Calculations on an unsupported 8-cation-layer Hf0.5Zr0.5O2 (-101) slab cleaved from the monoclinic P21/c phase (ordering: alternating Hf/Zr planes, cell: 1×2, adsorbates: none) with r²SCAN+rVV10 (remark: this method missed its lab check) yield a change from the bulk in the spacing between cation layers 1 and 2 (counted from the surface, mean of both faces) of -12.4 %, a change from the bulk in the spacing between cation layers 2 and 3 (counted from the surface, mean of both faces) of -5.6 %, a change from the bulk in the spacing between cation layers 3 and 4 (counted from the surface, mean of both faces) of 1.6 % and a change from the bulk in the spacing between cation layers 4 and 5 (counted from the surface, mean of both faces) of -3.5 %. Calculations on an isolated slab with 8 metal-atom layers built from bulk ferroelectric Pca21 HfO2 in the (110) orientation (ε_biaxial = +3%, bare slab, polar axis ∥ [001]) with r²SCAN+rVV10 (remark: this method missed its lab check) yield a change from the bulk in the spacing between cation layers 1 and 2 (counted from the surface, mean of both faces) of -20.3 %, a change from the bulk in the spacing between cation layers 2 and 3 (counted from the surface, mean of both faces) of 9.3 %, a change from the bulk in the spacing between cation layers 3 and 4 (counted from the surface, mean of both faces) of -7.0 % and a change from the bulk in the spacing between cation layers 4 and 5 (counted from the surface, mean of both faces) of 4.3 %. With r²SCAN+rVV10, we obtain for an isolated slab with 5 metal-atom layers built from bulk ferroelectric Pca21 ZrO2 in the (111) orientation (c as polar axis, N and F replacing O on the (+) and (−) surfaces respectively, 1 each per 46 Å² cell) (remark: not checked against measurements) a change from the bulk in the spacing between cation layers 1 and 2 (counted from the polarization's positive face) of -1.1 %, a change from the bulk in the spacing between cation layers 2 and 3 (counted from the polarization's positive face) of 0.1 %, a change from the bulk in the spacing between cation layers 3 and 4 (counted from the polarization's positive face) of 0.2 % and a change from the bulk in the spacing between cation layers 4 and 5 (counted from the polarization's positive face) of -0.4 %. With r²SCAN+rVV10, we obtain for a free-standing (101) film of 6 cation layers cut from rutile (P42/mnm) TiO2 (2×1 cell, with 2 × (O replaced by 2 F) on each face per 50 Å² cell) (remark: not checked against measurements) a change from the bulk in the spacing between cation layers 1 and 2 (counted from the surface, mean of both faces) of -1.0 %, a change from the bulk in the spacing between cation layers 2 and 3 (counted from the surface, mean of both faces) of 1.5 % and a change from the bulk in the spacing between cation layers 3 and 4 (counted from the surface, mean of both faces) of -1.2 %. With r²SCAN+rVV10, we obtain for the 6-cation-layer rutile (P42/mnm) GeO2(100) slab in vacuum (no adsorbates) (remark: this method missed its lab check) a change from the bulk in the spacing between cation layers 1 and 2 (counted from the surface, mean of both faces) of 0.0 %, a change from the bulk in the spacing between cation layers 2 and 3 (counted from the surface, mean of both faces) of 0.3 % and a change from the bulk in the spacing between cation layers 3 and 4 (counted from the surface, mean of both faces) of 0.1 %. With r²SCAN+rVV10, we obtain for a free-standing (110) film of 10 cation layers cut from zinc blende (F-43m) AlN (indexed on a 4.4 × 4.4 × 4.4 Å cell, 2×2 cell, with 5 H2O taken up on each face per 54 Å² cell) (remark: not checked against measurements) a change from the bulk in the spacing between cation layers 1 and 2 (counted from the surface, mean of both faces) of 5.6 %, a change from the bulk in the spacing between cation layers 2 and 3 (counted from the surface, mean of both faces) of -2.1 %, a change from the bulk in the spacing between cation layers 3 and 4 (counted from the surface, mean of both faces) of 1.0 %, a change from the bulk in the spacing between cation layers 4 and 5 (counted from the surface, mean of both faces) of -0.5 % and a change from the bulk in the spacing between cation layers 5 and 6 (counted from the surface, mean of both faces) of 0.4 %. With r²SCAN+rVV10, we obtain for a free-standing (10-10)-cut membrane of corundum-structured Al2O3 (R-3c) comprising 12 cationic layers (indices based on a 4.8 × 4.8 × 13.0 Å unit cell, +2% in-plane biaxial strain, no adsorbates) (remark: this method missed its lab check) a change from the bulk in the spacing between cation layers 1 and 2 (counted from the surface, mean of both faces) of -31.8 %, a change from the bulk in the spacing between cation layers 2 and 3 (counted from the surface, mean of both faces) of 16.4 %, a change from the bulk in the spacing between cation layers 3 and 4 (counted from the surface, mean of both faces) of -5.8 %, a change from the bulk in the spacing between cation layers 4 and 5 (counted from the surface, mean of both faces) of 2.4 %, a change from the bulk in the spacing between cation layers 5 and 6 (counted from the surface, mean of both faces) of -1.4 % and a change from the bulk in the spacing between cation layers 6 and 7 (counted from the surface, mean of both faces) of 1.0 %. Calculations on a (110) slab in vacuum with 10 cation layers cleaved from bulk rock-salt MgO (space group Fm-3m) (relaxed in-plane lattice parameters, as-cut surface areas, clean surfaces) with r²SCAN+rVV10 (remark: this method missed its lab check) yield a change from the bulk in the spacing between cation layers 1 and 2 (counted from the surface, mean of both faces) of -13.7 %, a change from the bulk in the spacing between cation layers 2 and 3 (counted from the surface, mean of both faces) of 7.5 %, a change from the bulk in the spacing between cation layers 3 and 4 (counted from the surface, mean of both faces) of -2.2 %, a change from the bulk in the spacing between cation layers 4 and 5 (counted from the surface, mean of both faces) of 1.7 % and a change from the bulk in the spacing between cation layers 5 and 6 (counted from the surface, mean of both faces) of -0.4 %. Calculations on a free-standing wurtzite (P6_3mc) ZnO(11-20) slab with 6 cation layers (no adsorbates) with r²SCAN+rVV10 (remark: this method missed its lab check) yield a change from the bulk in the spacing between cation layers 1 and 2 (counted from the surface, mean of both faces) of -17.9 %, a change from the bulk in the spacing between cation layers 2 and 3 (counted from the surface, mean of both faces) of 5.4 % and a change from the bulk in the spacing between cation layers 3 and 4 (counted from the surface, mean of both faces) of -3.6 %. With r²SCAN+rVV10, we obtain for a free-standing (11-20)-cut membrane of corundum-structured Ga2O3 (R-3c) comprising 6 cationic layers (H2O adsorbed on both surfaces at 2 per 39 Å² each, indexed to lattice parameters 5.0, 5.0 and 13.4 Å) (remark: not checked against measurements) a change from the bulk in the spacing between cation layers 1 and 2 (counted from the surface, mean of both faces) of 0.7 %, a change from the bulk in the spacing between cation layers 2 and 3 (counted from the surface, mean of both faces) of -0.1 % and a change from the bulk in the spacing between cation layers 3 and 4 (counted from the surface, mean of both faces) of 0.0 %.